{"compound": "gas-phase reaction Sb(NEt2)3 → Sb(NEt2)2 + NEt2", "method": "CCSD(T)//PBE0-D3(BJ)", "remark": "not checked against measurements", "DH_298 (bond dissociation enthalpy) [kJ/mol]": 234.7}
{"compound": "gas-phase reaction GaF3(AsH3) → GaF3 + AsH3", "method": "PBE0-D3(BJ)", "remark": "this method missed its lab check", "DH_298 (bond dissociation enthalpy) [kJ/mol]": 72.4, "reaction entropy at 298 K and 1 bar [J/(mol K)]": 131}
{"compound": "gas-phase reaction Ti(OMe)3(OEt) → Ti(OMe)3 + OEt", "method": "r²SCAN-D4//PBE0-D3(BJ)", "remark": "not checked against measurements", "DH_298 (bond dissociation enthalpy) [kJ/mol]": 393.8}
{"compound": "gas-phase reaction Ti(OMe)4(NMe3) → Ti(OMe)4 + NMe3", "method": "PBE0-D3(BJ)", "remark": "not checked against measurements", "DH_298 (bond dissociation enthalpy) [kJ/mol]": 54.0, "reaction entropy at 298 K and 1 bar [J/(mol K)]": 187}
{"compound": "gas-phase reaction Ti(NMe2)3(OSiH3) → Ti(NMe2)3 + OSiH3", "method": "ωB97M(2)//PBE0-D3(BJ)", "remark": "not checked against measurements", "DH_298 (bond dissociation enthalpy) [kJ/mol]": 532.6}
{"compound": "gas-phase reaction Si(NHtBu)(NMe2)3 → Si(NMe2)3 + NHtBu", "method": "ωB97M-V//PBE0-D3(BJ)", "remark": "not checked against measurements", "DH_298 (bond dissociation enthalpy) [kJ/mol]": 448.7, "ΔG (298 K, 1 bar) [kJ/mol]": 381, "ΔG (500 K, 1 bar) [kJ/mol]": 335, "ΔG (700 K, 1 bar) [kJ/mol]": 289}
{"compound": "gas-phase reaction HfCl4(NHMe2) → HfCl4 + HNMe2", "method": "ωB97M-V//PBE0-D3(BJ)", "remark": "not checked against measurements", "DH_298 (bond dissociation enthalpy) [kJ/mol]": 109.9, "ΔG (298 K, 1 bar) [kJ/mol]": 62, "ΔG (500 K, 1 bar) [kJ/mol]": 28, "ΔG (700 K, 1 bar) [kJ/mol]": -4}
{"compound": "gas-phase reaction SnH3(CF3) → SnH2(CF3) + H", "method": "ωB97M(2)//PBE0-D3(BJ)", "DH_298 (bond dissociation enthalpy) [kJ/mol]": 320.7}
{"compound": "gas-phase reaction GeH3(OH) → GeH2(OH) + H", "method": "r²SCAN-D4//PBE0-D3(BJ)", "DH_298 (bond dissociation enthalpy) [kJ/mol]": 333.2}
{"compound": "the gas-phase reaction SiCl4(NH2Me) → SiCl4 + MeNH2", "method": "ωB97M(2)//PBE0-D3(BJ)", "remark": "not checked against measurements", "DH_298 (bond dissociation enthalpy) [kJ/mol]": 22.4}
{"compound": "gas-phase reaction AlCl2(StBu) → AlCl2 + StBu", "method": "r²SCAN-D4//PBE0-D3(BJ)", "remark": "not checked against measurements", "DH_298 (bond dissociation enthalpy) [kJ/mol]": 356.9}
{"compound": "gas-phase reaction Sb(vinyl)Cl2 → SbCl2 + vinyl", "method": "r²SCAN-D4//PBE0-D3(BJ)", "remark": "not checked against measurements", "DH_298 (bond dissociation enthalpy) [kJ/mol]": 253.2}
{"compound": "the gas-phase reaction Fe(vtms)(CO)4 → Fe(CO)4 + SiMe3(vinyl)", "system": "vtms: vinyltrimethylsilane", "method": "PBE0-D3(BJ)", "remark": "this method missed its lab check; a ground state's spin is unsure", "DH_298 (bond dissociation enthalpy) [kJ/mol]": 116.1, "reaction entropy at 298 K and 1 bar [J/(mol K)]": 217}
{"compound": "gas-phase reaction AsH2(hmds) → AsH2 + hmds", "system": "hmds: bis(trimethylsilyl)amido", "method": "PBE0-D3(BJ)", "remark": "not checked against measurements", "DH_298 (bond dissociation enthalpy) [kJ/mol]": 279.0, "reaction entropy at 298 K and 1 bar [J/(mol K)]": 194}
{"compound": "gas-phase reaction GeF2 → GeF + F", "method": "CCSD(T)//PBE0-D3(BJ)", "DH_298 (bond dissociation enthalpy) [kJ/mol]": 545.4}
{"compound": "gas-phase reaction W(OEt)5 → W(OEt)4 + OEt", "method": "r²SCAN-D4//PBE0-D3(BJ)", "remark": "not checked against measurements", "DH_298 (bond dissociation enthalpy) [kJ/mol]": 313.3}
{"compound": "gas-phase reaction ReBr2 → ReBr + Br", "method": "r²SCAN-D4//PBE0-D3(BJ)", "remark": "a ground state's spin is unsure; the program warned about an electronic state", "DH_298 (bond dissociation enthalpy) [kJ/mol]": 435.1}
{"compound": "gas-phase reaction SbMe2Cl → SbMe2 + Cl", "method": "r²SCAN-D4//PBE0-D3(BJ)", "DH_298 (bond dissociation enthalpy) [kJ/mol]": 347.3}
{"compound": "the gas-phase reaction SiCl(OMe)3 → Si(OMe)3 + Cl", "method": "ωB97M-V//PBE0-D3(BJ)", "DH_298 (bond dissociation enthalpy) [kJ/mol]": 513.4, "ΔG (298 K, 1 bar) [kJ/mol]": 469, "ΔG (500 K, 1 bar) [kJ/mol]": 439, "ΔG (700 K, 1 bar) [kJ/mol]": 410}
{"compound": "the gas-phase reaction YCl3(NHMe2) → YCl3 + HNMe2", "method": "r²SCAN-D4//PBE0-D3(BJ)", "remark": "not checked against measurements", "DH_298 (bond dissociation enthalpy) [kJ/mol]": 159.3}
{"compound": "gas-phase reaction AuCl(OH2) → AuCl + H2O", "method": "CCSD(T)//PBE0-D3(BJ)", "DH_298 (bond dissociation enthalpy) [kJ/mol]": 111.5}
{"compound": "the gas-phase reaction Bi(vinyl)Cl2 → BiCl2 + vinyl", "method": "PBE0-D3(BJ)", "remark": "not checked against measurements", "DH_298 (bond dissociation enthalpy) [kJ/mol]": 230.4, "reaction entropy at 298 K and 1 bar [J/(mol K)]": 167}
{"compound": "gas-phase reaction SiCpMe3 → SiMe3 + Cp", "method": "r²SCAN-D4//PBE0-D3(BJ)", "remark": "not checked against measurements", "DH_298 (bond dissociation enthalpy) [kJ/mol]": 292.3}
{"compound": "the gas-phase reaction CrO2 → CrO + O", "method": "r²SCAN-D4//PBE0-D3(BJ)", "remark": "not checked against measurements", "DH_298 (bond dissociation enthalpy) [kJ/mol]": 532.8}